Relaxed structures from a DFT study of As on O's site at the threading edge (a-type) dislocation in ZnO (P63mc)

They can include metastable forms and reference structures, such as a clean host or a free molecule. Learned potentials proposed many of the starting structures, and made any amorphous part.

The defect in the dipole's cell (AsO339Zn340, charge -1), relaxed in r2SCAN:
680
Lattice="27.3351 0 0 1.646 28.0585 -0.0001 0 0 10.4225" pbc="T T T"
Zn 3.089 9.126 0.016
Zn 4.481 12.088 0.007
Zn 2.921 14.876 0.003
Zn 6.045 14.912 0.004
Zn 4.474 17.746 0.005
Zn 7.613 17.72 0.002
Zn 2.849 20.53 0
Zn 6.051 20.551 0.002
Zn 6.067 26.013 -0.001
Zn 17.669 22.864 0.107
Zn 21.716 22.877 0.104
O 5.977 9.281 1.939
O 19.687 11.261 1.95
O 18.145 14.115 1.929
O 21.214 14.131 1.93
O 15.135 14.349 1.938
O 24.214 14.403 1.94
O 19.678 16.864 1.868
O 16.71 17.15 1.899
O 22.641 17.187 1.901
O 13.724 17.419 1.944
O 25.626 17.486 1.946
O 18.337 19.997 1.944
O 15.412 20.243 1.906
O 23.953 20.277 1.905
O 16.366 0.175 1.98
O 19.744 0.164 1.98
O 12.957 0.316 1.984
O 23.172 0.283 1.984
O 9.528 0.517 1.987
O 26.625 0.465 1.987
O 2.727 0.642 1.994
O 6.118 0.664 1.994
O 14.695 2.942 1.978
O 18.062 2.88 1.979
O 21.435 2.905 1.979
O 24.855 3.026 1.984
O 11.292 3.095 1.983
O 0.973 3.227 1.991
O 7.855 3.317 1.993
O 4.425 3.454 2.006
O 16.414 5.645 1.974
O 19.739 5.618 1.975
O 13.078 5.746 1.974
O 23.083 5.671 1.977
O 26.474 5.818 1.981
O 9.695 5.928 1.978
O 2.589 6.101 1.995
O 6.226 6.247 2.001
O 18.111 8.431 1.963
O 21.298 8.443 1.965
O 14.941 8.522 1.963
O 24.456 8.564 1.966
O 11.827 8.695 1.963
O 27.525 8.791 1.965
O 8.811 8.919 1.954
O 3.06 9.168 1.96
O 16.588 11.325 1.952
O 22.778 11.355 1.953
O 13.543 11.524 1.955
O 25.801 11.597 1.957
O 10.539 11.745 1.956
O 1.421 11.909 1.958
O 7.586 12.02 1.95
O 4.477 12.102 1.96
O 12.135 14.581 1.951
O 27.197 14.689 1.953
O 9.137 14.801 1.957
O 2.917 14.882 1.964
O 6.046 14.918 1.964
O 10.701 17.603 1.956
O 1.349 17.669 1.961
O 4.474 17.746 1.968
O 7.612 17.722 1.966
O 21.015 20.016 1.954
O 12.363 20.393 1.952
O 27.028 20.436 1.954
O 2.856 20.525 1.966
O 6.05 20.546 1.969
O 9.233 20.498 1.964
O 14.387 23.022 1.964
O 25.022 23.039 1.964
O 11.039 23.185 1.971
O 28.396 23.199 1.973
O 4.399 23.275 1.977
O 7.719 23.27 1.977
O 19.695 25.475 1.957
O 16.262 25.599 1.978
O 23.144 25.598 1.977
O 12.834 25.797 1.982
O 26.595 25.781 1.982
O 2.684 25.941 1.984
O 6.066 26 1.986
O 9.437 25.952 1.984
O 17.807 22.791 2.095
O 21.59 22.81 2.087
Zn 19.676 21.596 2.448
Zn 19.682 18.684 2.455
Zn 16.792 19.002 2.526
Zn 22.573 19.041 2.531
Zn 19.75 2.039 2.597
Zn 16.365 2.05 2.596
Zn 12.961 2.194 2.6
Zn 23.168 2.159 2.602
Zn 26.622 2.344 2.605
Zn 9.528 2.401 2.604
Zn 2.745 2.532 2.608
Zn 6.114 2.554 2.608
Zn 18.069 4.748 2.6
Zn 14.725 4.812 2.599
Zn 21.419 4.775 2.601
Zn 24.804 4.897 2.604
Zn 11.351 4.967 2.6
Zn 0.911 5.096 2.609
Zn 7.911 5.191 2.61
Zn 4.424 5.351 2.613
Zn 16.5 7.507 2.602
Zn 19.706 7.482 2.603
Zn 22.91 7.53 2.605
Zn 13.331 7.598 2.601
Zn 26.065 7.649 2.608
Zn 10.236 7.738 2.601
Zn 1.772 7.834 2.611
Zn 7.251 7.935 2.606
Zn 18.119 10.289 2.598
Zn 21.26 10.301 2.599
Zn 15.002 10.378 2.598
Zn 24.369 10.419 2.602
Zn 11.962 10.551 2.597
Zn 27.393 10.644 2.6
Zn 8.959 10.766 2.593
Zn 3.008 11.005 2.619
Zn 6.014 11.101 2.611
Zn 19.685 13.113 2.582
Zn 16.568 13.175 2.585
Zn 22.8 13.206 2.586
Zn 13.556 13.383 2.587
Zn 25.804 13.456 2.589
Zn 10.558 13.601 2.592
Zn 1.452 13.755 2.605
Zn 4.492 13.938 2.616
Zn 7.558 13.858 2.607
Zn 18.111 15.957 2.562
Zn 21.256 15.974 2.562
Zn 15.133 16.207 2.569
Zn 24.228 16.261 2.572
Zn 12.15 16.441 2.587
Zn 27.212 16.543 2.594
Zn 2.932 16.731 2.61
Zn 9.122 16.651 2.602
Zn 6.037 16.766 2.611
Zn 13.851 19.281 2.577
Zn 25.526 19.347 2.581
Zn 1.293 19.526 2.598
Zn 10.774 19.46 2.593
Zn 4.457 19.604 2.605
Zn 7.632 19.579 2.603
Zn 16.044 22.009 2.556
Zn 23.352 22.049 2.555
Zn 12.686 22.237 2.575
Zn 26.734 22.282 2.578
Zn 2.742 22.386 2.594
Zn 6.058 22.409 2.599
Zn 9.365 22.358 2.593
Zn 17.964 24.683 2.572
Zn 21.432 24.694 2.57
Zn 14.511 24.884 2.587
Zn 24.901 24.9 2.588
Zn 4.387 25.145 2.602
Zn 7.743 25.139 2.602
Zn 11.105 25.053 2.595
Zn 28.339 25.069 2.596
Zn 19.697 27.351 2.584
Zn 16.279 27.473 2.597
Zn 23.126 27.469 2.598
Zn 12.847 27.674 2.599
Zn 26.581 27.657 2.6
Zn 2.691 27.821 2.603
Zn 9.44 27.83 2.604
Zn 6.074 27.877 2.608
Zn 4.558 8.323 2.777
O 19.687 18.671 4.4
O 19.688 13.101 4.542
O 16.564 13.164 4.546
O 22.811 13.194 4.547
O 18.112 15.943 4.515
O 21.26 15.96 4.516
O 15.122 16.186 4.535
O 24.242 16.243 4.538
O 16.768 18.975 4.485
O 22.593 19.02 4.49
O 16.365 2.072 4.585
O 19.753 2.062 4.585
O 12.961 2.21 4.588
O 23.169 2.181 4.589
O 9.525 2.417 4.595
O 26.621 2.367 4.594
O 2.739 2.537 4.601
O 6.115 2.554 4.601
O 14.726 4.826 4.58
O 18.071 4.763 4.581
O 21.42 4.793 4.582
O 24.804 4.916 4.586
O 11.352 4.978 4.584
O 0.911 5.113 4.595
O 7.902 5.206 4.597
O 4.41 5.313 4.612
O 16.502 7.51 4.569
O 19.708 7.487 4.571
O 22.912 7.536 4.571
O 13.336 7.598 4.566
O 10.245 7.732 4.563
O 26.068 7.654 4.57
O 1.778 7.835 4.568
O 7.275 7.928 4.555
O 4.584 8.034 4.623
O 18.119 10.284 4.561
O 21.266 10.296 4.562
O 15 10.371 4.562
O 24.378 10.412 4.565
O 11.956 10.539 4.564
O 27.407 10.637 4.566
O 8.954 10.764 4.559
O 3.033 10.95 4.569
O 6.001 11.062 4.557
O 13.543 13.366 4.555
O 25.822 13.441 4.557
O 10.543 13.588 4.561
O 1.473 13.729 4.566
O 7.543 13.839 4.564
O 4.495 13.913 4.569
O 12.138 16.424 4.557
O 27.228 16.524 4.56
O 9.111 16.637 4.568
O 2.939 16.717 4.572
O 6.033 16.754 4.573
O 13.845 19.263 4.551
O 25.533 19.33 4.552
O 1.294 19.517 4.569
O 10.77 19.45 4.567
O 4.455 19.599 4.576
O 7.628 19.573 4.575
O 19.694 21.66 4.557
O 16.04 22.009 4.56
O 23.36 22.053 4.558
O 12.682 22.239 4.572
O 26.736 22.287 4.573
O 2.742 22.392 4.581
O 6.056 22.415 4.583
O 9.362 22.361 4.58
O 17.97 24.693 4.573
O 21.427 24.71 4.572
O 14.513 24.899 4.583
O 24.901 24.921 4.583
O 11.104 25.067 4.585
O 28.338 25.086 4.586
O 4.386 25.159 4.589
O 7.742 25.151 4.588
O 19.699 27.377 4.586
O 16.28 27.485 4.591
O 23.126 27.486 4.591
O 12.846 27.692 4.59
O 26.582 27.681 4.59
O 2.689 27.838 4.594
O 9.439 27.843 4.593
O 6.072 27.89 4.596
Zn 18.356 19.91 5.075
Zn 20.992 19.958 5.058
Zn 17.854 22.779 5.078
Zn 21.54 22.799 5.08
Zn 16.371 0.182 5.201
Zn 19.737 0.172 5.201
Zn 12.968 0.321 5.202
Zn 23.16 0.292 5.204
Zn 9.535 0.53 5.205
Zn 26.618 0.481 5.207
Zn 2.724 0.648 5.21
Zn 6.123 0.667 5.21
Zn 18.061 2.887 5.203
Zn 21.43 2.916 5.203
Zn 14.697 2.95 5.202
Zn 24.85 3.041 5.204
Zn 11.294 3.105 5.2
Zn 0.972 3.241 5.205
Zn 7.852 3.336 5.201
Zn 4.428 3.432 5.206
Zn 16.412 5.646 5.198
Zn 19.738 5.622 5.2
Zn 13.073 5.746 5.19
Zn 23.083 5.676 5.198
Zn 26.482 5.823 5.188
Zn 9.675 5.93 5.174
Zn 2.617 6.114 5.17
Zn 6.164 6.305 5.152
Zn 18.11 8.429 5.202
Zn 21.296 8.441 5.203
Zn 14.943 8.516 5.2
Zn 24.454 8.558 5.205
Zn 11.836 8.683 5.199
Zn 27.521 8.785 5.206
Zn 8.835 8.914 5.199
Zn 3.089 9.124 5.227
Zn 5.991 9.252 5.209
Zn 16.588 11.323 5.199
Zn 19.687 11.261 5.2
Zn 22.781 11.353 5.201
Zn 13.542 11.515 5.197
Zn 25.804 11.592 5.201
Zn 10.543 11.736 5.199
Zn 1.435 11.889 5.208
Zn 7.584 12.005 5.205
Zn 4.481 12.088 5.218
Zn 18.147 14.119 5.183
Zn 21.216 14.136 5.183
Zn 15.132 14.344 5.185
Zn 24.22 14.401 5.187
Zn 12.132 14.571 5.194
Zn 27.206 14.678 5.2
Zn 9.132 14.791 5.205
Zn 2.92 14.876 5.214
Zn 6.045 14.913 5.215
Zn 19.68 16.912 5.157
Zn 16.713 17.152 5.168
Zn 22.637 17.195 5.17
Zn 13.73 17.41 5.183
Zn 25.622 17.48 5.187
Zn 10.704 17.597 5.204
Zn 1.345 17.667 5.21
Zn 4.473 17.747 5.216
Zn 7.612 17.72 5.214
Zn 15.444 20.221 5.201
Zn 23.921 20.262 5.203
Zn 12.38 20.391 5.198
Zn 27.011 20.438 5.202
Zn 2.847 20.53 5.212
Zn 9.241 20.5 5.21
Zn 6.05 20.551 5.214
Zn 14.424 23.02 5.194
Zn 24.985 23.043 5.195
Zn 11.057 23.192 5.202
Zn 28.377 23.21 5.203
Zn 4.393 23.286 5.209
Zn 7.725 23.279 5.208
Zn 19.695 25.475 5.219
Zn 16.292 25.586 5.206
Zn 23.112 25.587 5.207
Zn 12.852 25.803 5.2
Zn 26.578 25.793 5.202
Zn 2.676 25.954 5.208
Zn 6.067 26.01 5.21
Zn 9.446 25.961 5.207
O 18.339 19.999 6.983
O 21.009 20.014 6.974
O 17.814 22.793 7.034
O 21.579 22.808 7.032
O 5.977 9.281 7.15
O 18.151 14.133 7.137
O 21.208 14.15 7.137
O 19.677 16.942 7.096
O 16.712 17.177 7.128
O 22.638 17.214 7.13
O 16.374 0.169 7.191
O 19.737 0.158 7.192
O 12.964 0.309 7.192
O 23.166 0.276 7.193
O 9.531 0.515 7.197
O 26.623 0.463 7.197
O 2.726 0.641 7.204
O 6.119 0.662 7.205
O 14.699 2.939 7.191
O 18.062 2.879 7.189
O 21.432 2.902 7.192
O 24.852 3.024 7.195
O 11.294 3.092 7.194
O 0.972 3.226 7.202
O 7.856 3.316 7.203
O 4.425 3.453 7.217
O 16.415 5.645 7.185
O 19.739 5.618 7.186
O 13.08 5.746 7.186
O 23.082 5.671 7.189
O 26.472 5.818 7.193
O 9.696 5.927 7.189
O 2.588 6.101 7.206
O 6.227 6.247 7.212
O 18.111 8.434 7.175
O 21.297 8.446 7.176
O 14.942 8.525 7.174
O 24.455 8.567 7.178
O 11.828 8.696 7.174
O 27.524 8.792 7.176
O 8.812 8.918 7.165
O 3.059 9.168 7.171
O 16.591 11.333 7.163
O 19.687 11.269 7.162
O 22.776 11.363 7.165
O 13.544 11.527 7.167
O 25.8 11.6 7.169
O 10.539 11.745 7.167
O 1.42 11.909 7.169
O 7.586 12.02 7.162
O 4.477 12.102 7.171
O 15.138 14.357 7.152
O 24.21 14.411 7.153
O 12.137 14.582 7.163
O 27.196 14.69 7.165
O 9.138 14.801 7.168
O 2.916 14.883 7.175
O 6.046 14.918 7.176
O 13.726 17.421 7.151
O 25.624 17.488 7.153
O 10.703 17.604 7.168
O 1.347 17.67 7.173
O 4.474 17.746 7.179
O 7.612 17.722 7.177
O 15.432 20.25 7.158
O 23.931 20.284 7.158
O 12.371 20.391 7.162
O 27.019 20.433 7.164
O 2.852 20.524 7.178
O 6.05 20.545 7.181
O 9.236 20.497 7.176
O 14.404 23.017 7.173
O 25.004 23.034 7.173
O 11.046 23.182 7.181
O 28.389 23.196 7.182
O 4.397 23.273 7.188
O 7.72 23.268 7.187
O 19.695 25.446 7.213
O 16.277 25.578 7.193
O 23.128 25.576 7.193
O 12.837 25.793 7.187
O 26.592 25.778 7.188
O 2.682 25.939 7.194
O 9.439 25.949 7.194
O 6.066 25.998 7.197
Zn 19.681 21.62 7.356
Zn 19.685 18.781 7.741
Zn 16.111 22.044 7.73
Zn 23.285 22.082 7.731
Zn 16.368 2.044 7.81
Zn 19.748 2.032 7.81
Zn 12.964 2.187 7.809
Zn 23.165 2.152 7.811
Zn 26.62 2.342 7.815
Zn 9.53 2.399 7.813
Zn 2.745 2.532 7.818
Zn 6.115 2.553 7.818
Zn 18.069 4.747 7.811
Zn 14.726 4.81 7.81
Zn 21.418 4.773 7.813
Zn 24.803 4.894 7.815
Zn 11.353 4.965 7.81
Zn 0.91 5.095 7.819
Zn 7.912 5.19 7.82
Zn 4.423 5.351 7.824
Zn 16.5 7.508 7.813
Zn 19.706 7.483 7.814
Zn 22.909 7.531 7.816
Zn 13.332 7.599 7.812
Zn 26.063 7.65 7.818
Zn 10.236 7.737 7.812
Zn 1.771 7.834 7.822
Zn 7.251 7.935 7.817
Zn 18.119 10.293 7.808
Zn 21.259 10.305 7.809
Zn 15.006 10.382 7.809
Zn 24.365 10.424 7.812
Zn 11.963 10.552 7.808
Zn 27.39 10.645 7.811
Zn 8.96 10.766 7.804
Zn 3.007 11.005 7.83
Zn 6.014 11.102 7.822
Zn 19.685 13.123 7.792
Zn 16.576 13.187 7.794
Zn 22.79 13.217 7.795
Zn 13.56 13.386 7.799
Zn 25.799 13.46 7.801
Zn 10.559 13.601 7.803
Zn 1.45 13.756 7.816
Zn 4.492 13.938 7.827
Zn 7.558 13.858 7.818
Zn 18.127 15.981 7.761
Zn 21.239 15.998 7.762
Zn 15.14 16.216 7.783
Zn 24.221 16.271 7.785
Zn 12.154 16.442 7.799
Zn 27.208 16.545 7.807
Zn 2.931 16.732 7.821
Zn 9.124 16.651 7.813
Zn 6.037 16.767 7.822
Zn 16.848 19.038 7.756
Zn 22.511 19.079 7.755
Zn 13.86 19.28 7.79
Zn 25.516 19.346 7.794
Zn 1.286 19.528 7.809
Zn 10.78 19.462 7.804
Zn 4.455 19.605 7.816
Zn 7.633 19.579 7.814
Zn 12.7 22.235 7.78
Zn 26.719 22.281 7.783
Zn 2.738 22.386 7.803
Zn 6.058 22.409 7.808
Zn 9.369 22.358 7.801
Zn 17.963 24.589 7.802
Zn 21.431 24.6 7.801
Zn 14.515 24.882 7.792
Zn 24.897 24.897 7.793
Zn 4.386 25.143 7.812
Zn 7.744 25.138 7.812
Zn 11.108 25.051 7.803
Zn 28.336 25.066 7.803
Zn 19.697 27.332 7.81
Zn 16.287 27.456 7.8
Zn 23.117 27.451 7.802
Zn 12.851 27.671 7.806
Zn 26.577 27.653 7.807
Zn 2.69 27.819 7.812
Zn 9.442 27.829 7.813
Zn 6.074 27.876 7.818
Zn 4.558 8.324 7.988
O 18.094 15.915 9.713
O 21.278 15.931 9.714
O 15.121 16.191 9.748
O 24.247 16.244 9.75
O 19.696 18.625 9.673
O 16.812 19 9.721
O 22.57 19.033 9.721
As 19.694 21.899 9.703
O 16.367 2.071 9.798
O 19.751 2.061 9.798
O 12.955 2.227 9.797
O 23.175 2.197 9.798
O 9.521 2.424 9.804
O 26.626 2.374 9.804
O 2.74 2.539 9.812
O 6.114 2.557 9.812
O 14.727 4.827 9.792
O 18.071 4.764 9.792
O 21.42 4.793 9.794
O 24.807 4.922 9.796
O 11.35 4.985 9.794
O 0.913 5.116 9.806
O 7.9 5.21 9.807
O 4.41 5.315 9.822
O 16.501 7.51 9.78
O 19.707 7.487 9.781
O 22.912 7.535 9.782
O 13.335 7.598 9.777
O 10.245 7.735 9.774
O 26.07 7.655 9.78
O 1.779 7.837 9.779
O 7.274 7.93 9.767
O 4.584 8.035 9.834
O 18.117 10.281 9.771
O 21.267 10.293 9.772
O 14.997 10.368 9.772
O 24.381 10.409 9.775
O 11.956 10.54 9.775
O 27.407 10.639 9.777
O 8.954 10.765 9.77
O 3.033 10.951 9.78
O 6 11.062 9.768
O 19.687 13.094 9.753
O 16.557 13.156 9.755
O 22.817 13.185 9.756
O 13.544 13.368 9.766
O 25.823 13.441 9.768
O 10.544 13.589 9.772
O 1.473 13.73 9.777
O 7.543 13.839 9.775
O 4.495 13.913 9.78
O 12.141 16.427 9.769
O 27.226 16.526 9.773
O 9.111 16.637 9.778
O 2.94 16.716 9.783
O 6.033 16.753 9.784
O 13.849 19.264 9.762
O 25.536 19.332 9.763
O 10.769 19.449 9.778
O 1.297 19.517 9.78
O 4.457 19.598 9.787
O 7.628 19.571 9.786
O 15.967 22.077 9.761
O 23.431 22.118 9.758
O 12.649 22.238 9.777
O 26.769 22.289 9.778
O 2.753 22.391 9.79
O 6.056 22.413 9.792
O 9.352 22.36 9.788
O 17.882 24.74 9.805
O 21.511 24.754 9.803
O 14.474 24.927 9.789
O 24.938 24.948 9.789
O 11.091 25.071 9.794
O 28.351 25.092 9.795
O 4.39 25.16 9.799
O 7.738 25.152 9.798
O 19.698 27.364 9.804
O 16.263 27.53 9.793
O 23.142 27.53 9.793
O 12.835 27.707 9.798
O 26.592 27.697 9.799
O 2.693 27.843 9.804
O 9.435 27.847 9.803
O 6.072 27.892 9.806
Zn 19.679 16.849 10.346
Zn 16.373 0.175 10.408
Zn 19.735 0.165 10.409
Zn 12.951 0.343 10.414
Zn 23.175 0.314 10.415
Zn 9.525 0.54 10.417
Zn 26.627 0.491 10.419
Zn 2.727 0.652 10.421
Zn 6.12 0.671 10.421
Zn 14.698 2.949 10.41
Zn 18.061 2.888 10.414
Zn 21.429 2.914 10.412
Zn 24.855 3.049 10.415
Zn 11.288 3.114 10.411
Zn 0.976 3.246 10.416
Zn 7.849 3.341 10.412
Zn 4.428 3.435 10.417
Zn 16.412 5.646 10.409
Zn 19.737 5.621 10.411
Zn 13.073 5.746 10.4
Zn 23.083 5.675 10.408
Zn 26.485 5.826 10.399
Zn 9.673 5.934 10.385
Zn 2.618 6.116 10.381
Zn 6.163 6.307 10.362
Zn 18.109 8.427 10.413
Zn 21.296 8.439 10.414
Zn 14.942 8.514 10.411
Zn 24.455 8.556 10.415
Zn 11.836 8.684 10.41
Zn 27.522 8.787 10.417
Zn 8.834 8.916 10.41
Zn 5.99 9.253 10.421
Zn 16.585 11.318 10.41
Zn 19.687 11.255 10.41
Zn 22.784 11.347 10.412
Zn 13.543 11.517 10.407
Zn 25.804 11.592 10.411
Zn 10.543 11.737 10.41
Zn 1.435 11.891 10.419
Zn 7.584 12.006 10.416
Zn 18.141 14.103 10.398
Zn 21.221 14.118 10.398
Zn 15.134 14.348 10.393
Zn 24.218 14.401 10.395
Zn 12.133 14.573 10.404
Zn 27.205 14.68 10.41
Zn 9.132 14.791 10.416
Zn 16.723 17.16 10.358
Zn 22.63 17.193 10.36
Zn 13.732 17.414 10.398
Zn 25.621 17.484 10.402
Zn 10.704 17.597 10.414
Zn 1.346 17.667 10.42
Zn 18.373 19.944 10.406
Zn 21.001 19.956 10.414
Zn 15.449 20.255 10.366
Zn 23.924 20.295 10.366
Zn 12.381 20.389 10.41
Zn 27.014 20.438 10.413
Zn 9.241 20.5 10.42
Zn 14.361 23.049 10.4
Zn 25.045 23.072 10.401
Zn 11.038 23.197 10.413
Zn 28.398 23.217 10.415
Zn 4.398 23.288 10.421
Zn 7.72 23.28 10.42
Zn 19.694 25.422 10.373
Zn 16.235 25.644 10.405
Zn 23.165 25.642 10.405
Zn 12.825 25.824 10.416
Zn 26.603 25.813 10.417
Zn 2.685 25.96 10.42
Zn 9.438 25.966 10.419
